## α-quartz O2Si [P3221], Cd incorporated on the Si sublattice (Cd_Si), charge -1, spin 1/2, about C1 symmetry, nucleus: Si with 4 O at 1.60 to 1.66 Å, 1.66 Å from the atom with the most spin
PBEsol on HSE06 geometries results
net spin on the atom (in its Voronoi cell): -0.002 electrons

## B1 PbSe, N incorporated on the Se sublattice (N_Se)
DD-RSH-CAM results
remark: this method missed its lab check
highest stable charge: 0.00 e
lowest stable charge: -1 e

## Zr_Rh at the Σ5 (310)[001] STGB of CsCl-type RhAl, substituting on the most compressed Rh site, one solute atom per 0.84 nm²
r²SCAN results
remark: not checked against measurements
segregation energy from a substitutional site in bulk RhAl (negative if bound): -0.53 eV

## Cu_6/Cl:Si(100)-(2×1), each dimer atom singly Cl-capped, lowest flat-lying form
r²SCAN+rVV10 results
remark: an atom lies within the surface; the flat form isn't level
shortest Cu-Cu distance within the cluster: 2.33 Å
shortest distance to a surface Cl atom: 2.32 Å
net Bader charge on the cluster: 0.82 e
net Hirshfeld spin moment on the cluster: 0.0 μB
adhesion energy against the free cluster frozen in this shape (positive if bound): 7.01 eV

## the reaction SiH2Cl2* → SiHCl2* + H* on Si-terminated C54-TiSi2(111) precovered with 3.7 N(CH3)2 per nm², 1.36 nm² cell
harmonic transition-state theory on optB88-vdW//rev-vdW-DF2 results
remark: the same calculation in rev-vdW-DF2 missed its lab check on clean surfaces' barriers; the layer rearranges into a higher form than its reference, and a lower one may exist; any barrier to entering the layer is left out
log10 of the reaction probability per collision from the gas (300 °C, if the layer doesn't block it): -4.0

## gas-phase reaction TiPh(OMe)3 → Ti(OMe)3 + Ph
a collision-limit estimate on ωB97M-V//PBE0-D3(BJ) results
remark: not checked against measurements
log10 of an upper bound on the high-pressure rate constant in s⁻¹ (200 °C): -10.5
log10 of an upper bound on the high-pressure rate constant in s⁻¹ (300 °C): -5.3
log10 of an upper bound on the high-pressure rate constant in s⁻¹ (400 °C): -1.6

## missing silicon atom near the interface of pseudomorphic Si0.5Ge0.5 on Si(001), 2.0 Å into the Si from interface 1, at a site bonded to 4 Si
HISS results
remark: one site in one model; a nearby site is lower; a lower state of another sort isn't counted; the same calculation in HSE06 missed its lab check
effective correlation energy U (charge +1): 0.17 eV
effective correlation energy U (charge 0): 0.56 eV
effective correlation energy U (charge -1): 0.24 eV

## hydroxylated wurtzite ZnO(0001) with a bridging OH density of 5.6 × 10¹⁴ cm⁻², C atom (in C5H14NOSn; bonded to 3 H and N; one of 2 alike) of the adsorbed product of the step O-Sn(iPr)(NMe2)2* + H2O → O-Sn(iPr)(NMe2)(OH)* + HNMe2 (earlier: Sn(iPr)(NMe2)3 binds at O-H and loses NMe2 as HNMe2), coverage 0.92 per nm²
HSE06 ΔSCF on r²SCAN+rVV10 geometries results
remark: not checked against measurements; the slab has an unscreened polarization field; the product may have lower forms
core-level C 1s binding-energy shift (relative to C bonded to 3 H and N in gaseous Sn(iPr)(NMe2)3): -2.21 eV

## PTa [I41md], isolated [100] nanowire with a diameter of 2.05 nm, made, 70 atoms per repeat, as Ta35P35, 300 K, current along the wire
RPBE on rescaled r²SCAN geometries results
remark: not checked against measurements; partly reconstructed from the ideal cut; the k-mesh may miscount a channel
ballistic conductance (Fermi level shifted by -0.2 eV): 8.32 G₀
ballistic conductance (Fermi level shifted by -0.1 eV): 8.65 G₀
ballistic conductance (Fermi level shifted by +0.1 eV): 9.62 G₀
ballistic conductance (Fermi level shifted by +0.2 eV): 9.89 G₀

## A-La2O3, C incorporated on the O sublattice (C_O), net spin 0 μB at charge +6 and 1 μB at charge +5, in a metastable form at charge +5
DD-r²SCAN results
remark: it has rearranged away from the named sites; one charge is never the lowest (negative U); an unsure charge correction; one vibration describes it poorly; the host also self-traps holes; such values missed their lab check
emission width at 0 K (hole capture at charge +5): 0.38 eV

## TaBr5 + Si2Cl6 → Ta(SiCl3)Br4 + SiBrCl3 (silylation, gas phase)
transition-state theory with Eckart tunneling on ωB97M-V//ωB97X-D3(BJ) results
remark: not checked against measurements
log10 of the reaction probability per collision (100 °C, high-pressure limit): -31.5
log10 of the reaction probability per collision (200 °C, high-pressure limit): -26.2
log10 of the reaction probability per collision (300 °C, high-pressure limit): -22.8
log10 of the reaction probability per collision (400 °C, high-pressure limit): -20.4

## clean Cu(100) surface, adsorbed product of the step H2O → OH* + H* (H2O dissociates at a bond to H), coverage 0.99 per nm²
r²SCAN on r²SCAN+rVV10 geometries results
remark: the product may have lower forms
work function with the adsorbate: 4.21 eV

## H segregant at the Σ11 (113)[1-10] STGB in fcc Au, one solute atom per 0.71 nm²
r²SCAN results
remark: this method missed its lab check
segregation energy from an interstitial site in bulk Au (negative if bound) (most stable site): -0.24 eV

## Mn(C2O4)(H2O)4⁺ (aq), octahedral, quintet, ligand bound by 2 carboxyl O; ligand, in any protonation state: oxalate
ωB97M-V/SMD//B3LYP-D4 with no outer waters results
HOMO energy: -10.461 eV
LUMO energy (may be a diffuse state): -1.798 eV
continuum solvation energy: -505.9 kJ/mol
dipole moment (about the center of mass): 27.89 D

## the gas-phase protolysis WO(NH2)3F + NH3 → WO(NH2)4 + HF
ωB97X-D3(BJ) results
activation entropy at 298 K and 1 bar (from separated reactants, singlet path): -145.0 J/(mol K)
zero-point contribution to the activation enthalpy (from separated reactants, singlet path): 2.7 kJ/mol

## SiH2CH3/iPr-amd-covered CoSi2(111) (Si-terminated, 1.3 iPr-amd/nm²), 1.49 nm² cell, iPr-amd: N,N'-diisopropylacetamidinate
RPBE//rev-vdW-DF2 results
remark: the same calculation in rev-vdW-DF2 missed its lab check on clean surfaces
formation energy (against CH4(g), SiH4(g) and H2(g)): 0.95 eV